r2SCAN molecular dynamics gives one impact of a neutral 50 eV Ar atom on Mo(110), with half a layer of O in threefold hollows (2×1) (incident along the normal, aimed at a point 0.1 Å from the highest Mo atom, on a line that passes 1.77 Å from O 1.1 Å above the top and 1.78 Å from O 1.1 Å above the top, slab at 0 K, depths below the host's highest atom, negative above it) (remark: one trajectory, not a mean) an Ek(slab) after 27.6 fs of 30.65 eV, an Ek(slab) after 35.9 fs of 26.51 eV, an Ek(slab) after 43.8 fs of 20.38 eV, an Ek(slab) after 51.6 fs of 21.77 eV, an Ek(slab) after 67.3 fs of 18.24 eV and an Ek(slab) after 75.1 fs of 15.96 eV.

HSE06 hybrid DFT gives Mg_Ga defect near the interface between amorphous Al2O3 and the amorphous InGa3Zn2O8 beneath it (a-InGa3Zn2O8 side, 0.3 Å from interface 1, site with 4 O nearest neighbors) (remark: one site in one model; shallow levels aren't counted) a q(EF = E_VBM), a-InGa3Zn2O8 of 0.00 e and a stable defect charge for the Fermi level at the bottom of the conduction band of amorphous InGa3Zn2O8 of -1 e.

DFT (PBEsol) gives the band of the O-H stretch of weakly hydrogen-bonded OH bonded to Si (one mode per cell) at the reacting site before the step O-HfBr3* + H2S → O-HfBr2(SH)* + HBr (earlier: HfBr4 binds at O-H and loses Br as HBr) on α-cristobalite SiO2(101) slab bearing 4.9 single silanols (≡Si-OH) per square nanometer of surface (1.6 nm² surface cell) an average bond length for the stretching mode of 0.986 angstrom.

harmonic transition-state theory on rev-vdW-DF2 gives the Ru(dmbd)(CO)3* → Ru(CH3C(CH)C(CH2)CH3)(CO)3* + H* step on a ruthenium(0001) surface precovered with 3.8 NH per nm² (1.59 nm² cell, dmbd: 2,3-dimethylbutadiene) (remark: this method missed its lab check on clean surfaces' barriers; a ligand is bound by another atom than usual; DFT didn't follow the whole path; may be too fast, as any rise to the separated fragments isn't counted) a log10 of the forward rate constant in s⁻¹ at 200 °C of 9.6, a log10 of the forward rate constant in s⁻¹ at 300 °C of 10.3 and a log10 of the forward rate constant in s⁻¹ at 400 °C of 10.9.

PBEsol on HSE06 geometries gives the In_Zn–Cu_Zn complex in ZnO (charge +1, spin 1/2, about C1 symmetry, nucleus: Zn with 4 O at 1.94 to 2.00 Å, 3.34 Å from the atom with the most spin) a spin density integrated over the atom's Voronoi cell of 0.001 electrons.

r2SCAN on r2SCAN+rVV10 geometries gives 2H-MoSe2 (P63/mmc) with 6.25% of the Se atoms replaced by Cl (2.0×10²¹ cm⁻³) (layered bulk, q = 0 dopants in a periodic supercell, cell fixed at the host r2SCAN+rVV10 lattice, dopant site 3m, spin-orbit coupling not included) (remark: the same calculation in HSE06 missed its lab check; another form is close in energy, and other methods may prefer it) a calculated bandgap shift of the undoped host with the same number of added electrons and a uniform compensating background of -0.010 eV.

r2SCAN+rVV10 predicts that Mg_5 on H-terminated Si(100)-(2×1), one H per dimer atom (most stable configuration found, no reaction with the surface) (remark: this method missed its lab check; the intact adatom is only metastable; a larger cell may hold a lower, longer shape; rests on an intact structure that is metastable against reacting with the surface) has an energy gain per atom on clustering of isolated adatoms (positive if clustering is favourable) of 0.33 eV and a detachment energy of one atom to an isolated adatom of 0.33 eV.

RPBE predicts that In diffusion in fcc Cu along the Σ3 (111) symmetric tilt grain boundary with tilt axis [1-10] (remark: the same calculation in r2SCAN missed its lab check) has a migration energy of the In–vacancy pair on Cu sites along [1-10] of 0.69 eV and a migration energy of the In–vacancy pair on Cu sites along [11-2] of 0.69 eV.

optB86b-vdW predicts that a bilayer of HfSSe (Se-Hf-S from the bottom) on SnS2 in AbC AcB stacking (registry given bottom first, anions in caps, strained to a shared lattice constant a) (remark: not checked against measurements) has a VBM energy with the top-side vacuum level set to zero of -5.858 eV and an E_CBM w.r.t. the vacuum above the top surface of -5.327 eV.

r2SCAN meta-GGA gives the (001) surface plane of Bi2O2Se (space group I4/mmm, tetragonal) (anti-ThCr2Si2-type structure, 18.4 Å slab, with a stepped cut in a cell of 3.89 × 7.79 Å, for the Bi atom 1.68 Å below the outermost atom) (remark: the clean faces are a reconstruction, which may need heat to form; may depend on the slab's thickness) a q_Bader of 1.79 e and a minimum Bi-O distance of 2.204 angstrom.

a mean-field microkinetic model on optB88-vdW//rev-vdW-DF2 (worse than guessing on published processes) gives thermally activated ALD of Ir on the (100) face of iridium by dosing Ir(EtCp)(1,3-cyclohexadiene), then O3 and finally H2 in each cycle (doses: 10 Pa for 2 s then 100 Pa for 10 s then 100 Pa for 10 s, with 5 s purges, chd: 1,3-cyclohexadiene) (remark: this model missed its lab check; the model has no sink for the precursor's carbon, so any that stays limits growth; no sign that the precursor is stable; near this end, the outcome rests on a by-product's vapour pressure, which is very unsure; near this end, etching may be this functional's error) an upper edge of the ALD window within the scanned range of 50 to 400 °C of 375 °C.

BEEF-vdW on rev-vdW-DF2 geometries gives an ordered monolayer of the silanetriol C4H12O3Si (O-H* + R-Si(OH)3 → O-Si(OH)2R* + H2O, R = butyl) on 4H-SiC(0001):OH, with a 1:1 ratio of OH to top-layer Si atoms (Γ = 4.07 molecules nm⁻², 1/cell) (remark: not checked against measurements; on the hexagonally stacked one of this polytype's two terraces; the silanes aren't cross-linked) an average reaction energy per adsorbate (uncoated surface and gas as reference, negative = favourable) of -0.17 eV.

HSE06 hybrid DFT predicts that the Mg_Al–Ca_La complex in rhombohedral LaAlO3 (lowest-energy configuration for each charge state) (remark: rough, as the host's stress is far from linear; the pair may not be bound; it may have changed its form; not checked against measurements) has a strain-induced shift in formation energy under -2% in-plane biaxial strain on (001), q = -2, EF = E_VBM of 153 meV.

r2SCAN meta-GGA predicts that an O vacancy with added N near the interface of orthorhombic Hf0.5Zr0.5O2(100) on amorphous Al2O3 (at a depth of 0.0 Å in amorphous Al2O3 from interface 1) (remark: one site in one model; a lower structure may be missing; not checked against measurements) has a detachment energy of nitrogen as a free atom, with the charge state staying at +2 of 1.76 eV and a binding energy (positive if bound) relative to a free N atom (Fermi level at mid-gap of orthorhombic Hf0.5Zr0.5O2) of 4.17 eV.

HSE06-D3(BJ)//r2SCAN+rVV10 with a ωB97M-V cluster correction gives the etch step (*N)SiF3 + HF(g) + NH3(g) → *NH + NH3(g) + SiF4(g) (HF breaking the last Si-N back bond, with NH3 as the proton's relay; once the site has reacted with 2 HF) on (0001) surface of β-Si3N4 terminated by F (6.0 nm⁻²) and NH (6.0 nm⁻²) (cell area 1.50 nm²) (remark: r2SCAN+rVV10 missed its lab check on barriers) a kinetic barrier relative to an intermediate state of 1.21 eV, a ΔETS vs. isolated reactants of 0.04 eV, a backward activation energy Ea,b (adsorbed products as reference) of 1.53 eV and an overall barrier height (greatest energy of any state above any preceding one, desorption steps included) of 1.21 eV.

RPBE on r2SCAN+rVV10 geometries gives single Re atom on freestanding 1H-WS2 monolayer with two adjacent S column vacancies (four S atoms missing) (remark: not checked against measurements; a trap on the path costs more to leave; leaving the opening costs more) a cross-layer diffusion barrier starting at the landing site of 1.63 eV.

B3LYP-D4/C-PCM gives the intermediate in the aqueous cleavage of the B-O bond of B(OH)F-OSi(OH)3 (a cluster model of borosilicate glass) by HO2⁻ (keeping its O-O bond) (3 further explicit waters, etchant at 1 mol/L, associative path; at this point: adduct) a B–O_LG distance (LG: leaving group) of 1.447 angstrom.

r2SCAN meta-GGA gives an O atom (bonded to 3 Ga; 2.92 Å from the defect) at interstitial H (charge -1; as H on metal; nearest metals Ga at 1.5 Å, Ga at 2.4 Å, Ga at 3.1 Å, Ga at 3.2 Å and Ga at 3.3 Å) in amorphous Ga2O3 (remark: such values missed their lab check; a learned potential made the glass; usually not the lowest form at this charge) a ¹⁷O quadrupole coupling C_Q (eQV_zz/h) of 4.83 MHz and a quadrupole asymmetry parameter η of 0.59.

PBEsol on rescaled r2SCAN geometries (VASP) predicts that Ga solute atom at an Au lattice site, coherent TB on (111), in Au (space group Fm-3m, cubic) (relative to the bulk site) (remark: not checked against measurements) has an E_seg (hexagonal stacking, 0.0 Å from the fault midplane) of -0.035 eV and a site energy at 2.4 Å from the fault center (cubic stacking) of -0.025 eV.

PBE0-D3(BJ)/SMD//B3LYP-D4 gives the aqueous cleavage of the Si-O bond of Si(OH)2-O in the ring Si(OH)2O(SiH2O)4 (a cluster model of SiO2) by HF with H3PO4 (3 additional explicit water molecules, 1 M preassociated etchant, associative pathway) (remark: this method missed its lab check) a Gibbs free energy of the reactant complex relative to the separated reactants at 25 °C of 3.5 kJ mol⁻¹, a ΔG‡(TS1) vs. separated reactants (Si–F formation + H transfer, 25 °C) of 46.4 kJ mol⁻¹, a ΔG of the first intermediate (adduct) vs. separated reactants at 25 °C of 27.7 kJ mol⁻¹, a relative Gibbs energy of the adduct INT2 (25 °C, separated reactants as zero) of 31.9 kJ mol⁻¹, a free energy at 25 °C of the third activated complex (cleavage of the Si-O bond) with the separated reactants taken as zero of 39.0 kJ mol⁻¹ and a Gibbs free energy of the product complex relative to the separated reactants at 25 °C of 5.4 kJ mol⁻¹.

PBEsol on rescaled r2SCAN geometries predicts that a suspended 1.02 nm diameter [100]-oriented nanowire of TiSi (space group Pnma, orthorhombic) (36 atoms per unit cell, composition Ti18Si18) (remark: this method missed its lab check on elements' work functions) has a work function Φ of 3.99 eV.

HSE06 hybrid DFT gives La_Hf defect near the interface between amorphous HfO2 and the amorphous InGaZn4O7 beneath it (a-HfO2 side, 0.8 Å from interface 1, site with 5 O nearest neighbors) (remark: one site in one model; a metastable level; involves a charge at which the stack's own anions bond to each other; this method missed its lab check) a thermodynamic transition level ε(+1/0) relative to the valence band maximum of amorphous InGaZn4O7 of 2.38 eV, a thermodynamic transition level (+1/0), energy below the conduction band minimum of amorphous InGaZn4O7 of 0.09 eV, a thermodynamic transition level ε(+1/0) relative to the valence band maximum of amorphous HfO2 of 2.11 eV and a thermodynamic transition level (+1/0), energy below the conduction band minimum of amorphous HfO2 of 3.45 eV.

r2SCAN meta-GGA predicts that Se_Zn in ZnSe (charge state +2) (remark: such values missed their lab check, which had only other elements) has an initial-state ΔBE(Se 3d) vs. defect-free crystal (single atom at r = 0.0 Å from defect center) of 3.79 eV, an average initial-state Se 3d core-level shift (CLS, binding-energy scale) from pristine bulk for 3 atoms in the shell 2.6 Å from the defect center, lower in value of the shell's 2 environments of 1.51 eV, a Se 3d BE shift vs. defect-free bulk in the initial-state approximation (single atom 2.6 Å from the defect centre, higher-valued of 2 environments at this distance) of 1.61 eV and an initial-state Zn 2p core-level shift (CLS) in binding energy vs. pristine bulk, mean over 11 atoms 4.1 Å from the defect centre of 0.76 eV.

r2SCAN meta-GGA gives an In atom (bonded to 7 O at 2.16 to 2.49 Å) in amorphous In-Zn oxide (In:Zn = 1:2) (defect-free, quenched sample 3) (remark: such values missed their lab check, which had only other elements; a learned potential made the glass) a QCC C_Q for In-115 of 118 MHz and a quadrupole asymmetry parameter η of 0.55.